formula, system, functional, remark, result
amorphous SiO2 with 4.1×10¹⁴ F atoms/cm², "etch step (*O)SiF3 + Cl(g) → *O• + SiClF3(g) (Cl• breaking the last Si-O back bond, from the Si side; once the site has reacted with 1 HF), 1.45 nm² cell, Si site starting with 1.56, 1.56 and 1.57 Å bonds to F and one 1.60 Å bond to O", transition-state theory on ωB97M-V//r²SCAN+rVV10 with a CCSD(T) cluster correction, "this method missed its lab check on barriers; one patch of a glass that a learned potential made; one site of one small amorphous model; semilocal DFT tends to lower or remove radicals' barriers; the products lie above the transition state; the surface is metastable, as it has a lower form; without the halogen atom's spin-orbit coupling", log10 of the rate per empty site in s⁻¹ for gas-phase reactant at 1 Torr crossing the barrier at 25 °C -19.9; log10 of the rate per empty site in s⁻¹ for gas-phase reactant at 1 Torr crossing the barrier at 250 °C -9.7; log10 of the rate per empty site in s⁻¹ for gas-phase reactant at 1 Torr crossing the barrier at 600 °C -4.2
H-covered Ge(111) with one adatom bound to each topmost Ge, "etch step (*Ge)GeH(OH)2 + HCl(g) → *GeH + GeHCl(OH)2(g) (HCl breaking the last Ge-Ge back bond), computational cell spanning 1.25 nm² in the surface plane", transition-state theory on r²SCAN+rVV10, this method missed its lab check on barriers, "log10 reaction rate (s⁻¹ per free site, from gas, 1 Torr, 25 °C) -14.9; log10 reaction rate (s⁻¹ per free site, from gas, 1 Torr, 250 °C) -7.6; log10 reaction rate (s⁻¹ per free site, from gas, 1 Torr, 600 °C) -3.5; log₁₀ of the surface reaction rate constant k (s⁻¹) from the adsorbed state at 25 °C -11.3; log₁₀ of the surface reaction rate constant k (s⁻¹) from the adsorbed state at 250 °C -1.2; log₁₀ of the surface reaction rate constant k (s⁻¹) from the adsorbed state at 600 °C 4.1"